Simulation summary

Compound	Case	Functional	Remark	Result
amorphous InGaZnO4	In atom (neighbours O at 2.07, 2.09, 2.19, 2.20 and 2.21 Å; nearest metal In at 3.23 Å; 2.36 Å from the defect) at an O vacancy (charge +2; the missing O was bonded to 1 In, 2 Ga and 1 Zn; nearest metals Ga at 2.3 Å, In at 2.4 Å, Ga at 2.5 Å, Ga at 2.8 Å and Zn at 2.9 Å)	HSE06 ΔSCF on r2SCAN geometries	not checked against measurements; a learned potential made the glass; without the cell's charged background, about 0.2 eV higher per unit of positive charge	ΔBE(In 3d) relative to the In mean in the defect-free film 0.53 eV
amorphous In-Ga-Zn-O (In:Ga:Zn = 2:1:1)	In atom (with a share of the trapped electrons; neighbours O at 2.10, 2.19, 2.20 and 2.24 Å; nearest metal In at 2.99 Å; 2.86 Å from the defect) at interstitial H (charge -1; as a hydroxyl; nearest metals Ga at 2.3 Å, Zn at 2.5 Å, In at 2.7 Å, In at 2.8 Å and Zn at 2.8 Å)	HSE06 ΔSCF on r2SCAN geometries	not checked against measurements; a learned potential made the glass; it may ionize in a larger cell; metals trap two of the electrons, and in HSE06 such forms are almost never as stable as charge +1; includes a lasting rearrangement of the glass; without the cell's charged background, about 0.2 eV higher per unit of positive charge	ΔBE(In 3d) relative to the In mean in the defect-free film -0.48 eV
amorphous In-Ga-Zn-O (In:Ga:Zn = 3:1:2)	In atom (neighbours O at 2.05, 2.09, 2.09 and 2.11 Å; nearest metal Zn at 3.14 Å; 2.36 Å from the defect) at an O vacancy (charge +2; the missing O was bonded to 2 In and 2 Zn; nearest metals Zn at 2.1 Å, In at 2.4 Å, In at 2.5 Å, Zn at 2.5 Å and In at 3.2 Å)	LAK ΔSCF on r2SCAN geometries	not checked against measurements; a learned potential made the glass; without the cell's charged background, about 0.2 eV higher per unit of positive charge	ΔBE(In 3d) relative to the In mean in the defect-free film 0.57 eV
amorphous In2O3	metal with a share of the trapped electrons at an O vacancy (charge 0)	HSE06 ΔSCF on r2SCAN geometries	not checked against measurements; a learned potential made the glass; most sites may ionize in a larger cell; some sites aren't minima in HSE06; some sites include a lasting rearrangement of the glass	In 3d BE shift vs. the defect-free film's In mean (average of the 6 sites with 5 O as bonded neighbors) -0.25 eV
amorphous In-Ga-Zn-O (In:Ga:Zn = 4:1:1)	In atom (with a share of the trapped electrons; neighbours O at 2.25, 2.25, 2.30 and 2.39 Å; nearest metal In at 3.01 Å; 3.86 Å from the defect) at interstitial H (charge -1; as a hydroxyl; nearest metals Ga at 2.5 Å, Zn at 2.7 Å, In at 2.7 Å, Zn at 3.1 Å and In at 3.2 Å)	r2SCAN ΔSCF	not checked against measurements; a learned potential made the glass; it may ionize in a larger cell; metals trap two of the electrons, and in HSE06 such forms are almost never as stable as charge +1; without the cell's charged background, about 0.2 eV higher per unit of positive charge	ΔBE(In 3d) relative to the In mean in the defect-free film -0.37 eV
amorphous In-Ga-Zn oxide (In:Ga:Zn = 10:1:1)	In atom (neighbours O at 2.07, 2.09, 2.12, 2.18 and 2.22 Å; nearest metal Zn at 3.30 Å; 2.28 Å from the defect) at an O vacancy (charge +2; the missing O was bonded to 3 In and 1 Zn; nearest metals Zn at 2.1 Å, In at 2.2 Å, In at 2.3 Å, In at 2.3 Å and Ga at 3.4 Å)	HSE06 ΔSCF on r2SCAN geometries	not checked against measurements; a learned potential made the glass; without the cell's charged background, about 0.2 eV higher per unit of positive charge	ΔBE(In 3d) relative to the In mean in the defect-free film 0.29 eV
amorphous In-Ga-O with In:Ga = 3:1	In atom (with a share of the trapped electrons; neighbours O at 2.10, 2.14, 2.19, 2.21 and 2.32 Å; nearest metal In at 3.00 Å; 2.23 Å from the defect) at an O vacancy (charge 0; the missing O was bonded to 3 In; nearest metals In at 1.8 Å, In at 2.2 Å, In at 2.3 Å, In at 2.8 Å and Ga at 3.8 Å)	LAK ΔSCF on r2SCAN geometries	not checked against measurements; a learned potential made the glass	ΔBE(In 3d) relative to the In mean in the defect-free film -0.35 eV